DFT results

compound	case	method	remark	A_iso(³¹P) [MHz]	dipolar ³¹P hyperfine coupling T (A∥ = A_iso + 2T) [MHz]
GaP	Mg_{Ga}-O_{P}, charge -1, spin 1/2, about Cs symmetry, nucleus: P with 4 Ga at 2.35 to 2.37 Å, 2.36 Å from the atom with the most spin, mean of 2 alike	PBEsol on HSE06 geometries	the isotropic part lacks core polarization; in a test radical the isotropic part was over 25% off the all-electron value	96.9	15.3